* Sr2HfMnO6 [I4/m]: AM05 (remark: doubtful: it includes the strain energy of another functional's geometry) total-energy difference E − E_P4/mmm -63.83 meV/atom